Calculated properties

According to r2SCAN, a Ga atom (bonded to 4 O; to 5 O without the defect; 2.45 Å from the defect) at an O vacancy holding one H (charge +1; as H on metal; the missing O was bonded to 2 Ga and 1 Zn; nearest metals Zn at 2.2 Å, Ga at 2.2 Å, Ga at 2.4 Å, Zn at 2.8 Å and Ga at 3.2 Å) in a-InGaZnO4 (remark: not checked against measurements; a learned potential made the glass; without the cell's charged background, about 0.2 eV higher per unit of positive charge; with the core hole its sign may differ) has a Ga 1s BE shift (initial state only) vs. mean Ga BE of the defect-free film of 0.46 eV and a Ga 1s BE shift (initial state only, same atom, defective minus pristine) of 0.30 eV.

At the r2SCAN level, a Ga atom (bonded to 5 O; 2.54 Å from the defect) at interstitial H (charge -1; as a hydroxyl; nearest metals Ga at 2.0 Å, Ga at 2.5 Å, Ga at 2.5 Å, Ga at 3.1 Å and Ga at 3.7 Å) in a-Ga2O3 (remark: not checked against measurements; a learned potential made the glass; metals trap two of the electrons, and in HSE06 such forms are almost never as stable as charge +1; without the cell's charged background, about 0.2 eV higher per unit of positive charge; with the core hole its sign may differ) shows a Ga 1s BE shift (initial state only) vs. mean Ga BE of the defect-free film of -0.38 eV and a Ga 1s BE shift (initial state only, same atom, defective minus pristine) of -0.46 eV.

At the r2SCAN level, a Ga atom (bonded to 4 O; 3.77 Å from the defect) at an O vacancy holding one H (charge +1; as H on metal; the missing O was bonded to 2 In and 1 Ga; nearest metals Ga at 1.8 Å, In at 2.6 Å, In at 2.6 Å, Ga at 2.9 Å and In at 3.6 Å) in a-InGaO (In:Ga = 3:1) (remark: not checked against measurements; a learned potential made the glass; without the cell's charged background, about 0.2 eV higher per unit of positive charge; with the core hole its sign may differ) shows a Ga 1s BE shift (initial state only) vs. mean Ga BE of the defect-free film of -0.06 eV and a Ga 1s BE shift (initial state only, same atom, defective minus pristine) of 0.02 eV.

At the r2SCAN level, a Ga atom (bonded to 4 O; 3.89 Å from the defect) at an O vacancy holding one H (charge +1; as H on metal; the missing O was bonded to 3 Ga; nearest metals Ga at 1.7 Å, Ga at 2.0 Å, Ga at 2.2 Å, Ga at 3.5 Å and Ga at 3.5 Å) in non-crystalline In–Ga–Zn oxide with [In]:[Ga]:[Zn] = 1:3:2 (remark: not checked against measurements; a learned potential made the glass; without the cell's charged background, about 0.2 eV higher per unit of positive charge; with the core hole its sign may differ) shows a Ga 1s BE shift (initial state only) vs. mean Ga BE of the defect-free film of 0.46 eV and a Ga 1s BE shift (initial state only, same atom, defective minus pristine) of 0.02 eV.

At the r2SCAN level, a Ga atom (bonded to 4 O; 2.35 Å from the defect) at an O vacancy holding two H (charge +2; as one H on metal and a hydroxyl; the missing O was bonded to 1 Ga and 3 Zn; nearest metals Zn at 1.8 Å, Zn at 1.9 Å, Zn at 2.1 Å, Ga at 2.4 Å and In at 3.4 Å) in amorphous In-Ga-Zn oxide (In:Ga:Zn = 1:2:1) (remark: not checked against measurements; a learned potential made the glass; without the cell's charged background, about 0.2 eV higher per unit of positive charge; with the core hole its sign may differ) shows a Ga 1s BE shift (initial state only) vs. mean Ga BE of the defect-free film of 0.08 eV and a Ga 1s BE shift (initial state only, same atom, defective minus pristine) of 0.36 eV.